Calculated properties

At the harmonic transition-state theory on optB88-vdW//rev-vdW-DF2 level, the reaction RhCp(CO)2* → RhCp(CO)* + CO* on Rh(211) (remark: the same calculation in rev-vdW-DF2 missed its lab check on barriers; a lower path, on which other bonds change too, may exist; the barrier may be far too high, as the path may not begin at the reactant's lowest pose; it probably has a faster way to split) shows a lg(k_rev/s⁻¹) at 300 °C, site-normalised, unit coverages of 3.6 and a log10 of the probability of reaction per surface impingement from the gas at 300 °C of 0.0. According to harmonic transition-state theory on r2SCAN+rVV10//rev-vdW-DF2, SiI₂N(CH₃)₂* → N(CH₃)₂* + SiI₂* on the Si-terminated (10-11) surface of hexagonal MoSi₂ (remark: the same calculation in rev-vdW-DF2 missed its lab check on barriers; the surface itself rearranges; the barrier may be too low, as DFT didn't follow the whole path) has a lg(k_rev/s⁻¹) at 300 °C, site-normalised, unit coverages of 4.9. According to harmonic transition-state theory on RPBE//rev-vdW-DF2, the reaction WOCl₄* + H* → WOCl₃* + HCl* on Si-terminated tetragonal WSi₂(112) (remark: the surface itself rearranges; the saddle is only one stage's, and another may be higher; a lower path, on which other bonds change too, may exist; the barrier may be far too high, as the path may not begin at the reactant's lowest pose; DFT didn't follow the whole path) has a lg(k_rev/s⁻¹) at 300 °C, site-normalised, unit coverages of 1.6. At the harmonic transition-state theory on RPBE//rev-vdW-DF2 level, the reaction MoF6* + H* → MoF5* + HF* on Mo/N-terminated β-Mo2N(001) (remark: the saddle has no imaginary mode on a rigid slab; a lower path, on which other bonds change too, may exist; a lower minimum than the products' lies just after the saddle) shows a lg(k_rev/s⁻¹) at 300 °C, site-normalised, unit coverages of -7.8. At the harmonic transition-state theory on RPBE//rev-vdW-DF2 level, the reaction CH3CHCH* → CH3CCH* + H* on Al-terminated RuAl(100) (remark: the program warned about an electronic state) shows a lg(k_rev/s⁻¹) at 300 °C, site-normalised, unit coverages of 3.6. According to harmonic transition-state theory on optB88-vdW//rev-vdW-DF2, the reaction Ni(EtCp)* → Ni(cyclo[C(CHCH3)CHCHCHCH])* + H* on Si-terminated NiSi2(111) (remark: the same calculation in rev-vdW-DF2 missed its lab check on barriers; a bond is so stretched that an adsorbate may be little more than its pieces) has a lg(k_rev/s⁻¹) at 300 °C, site-normalised, unit coverages of 4.9. At the harmonic transition-state theory on r2SCAN+rVV10//rev-vdW-DF2 level, the reaction IrF2* + H* → IrF* + HF* on Ir(211) precovered with 3.7 N per nm² (1.09 nm² of surface per periodic cell) (remark: the same calculation in rev-vdW-DF2 missed its lab check on clean surfaces' barriers) shows a lg(k_rev/s⁻¹) at 300 °C, site-normalised, unit coverages of 8.3. At the harmonic transition-state theory on rev-vdW-DF2 level, CHC(ad) → C2(ad) + H(ad) on Co/Si-terminated CoSi(100) precovered with 13.7 × 10¹⁴ Si atoms/cm² (1.17 nm² of surface per periodic cell) (remark: this method missed its lab check on clean surfaces' barriers; the surface itself rearranges; the layer rearranges into a higher form than its reference, and a lower one may exist) shows a lg(k_rev/s⁻¹) at 300 °C, site-normalised, unit coverages of 2.0.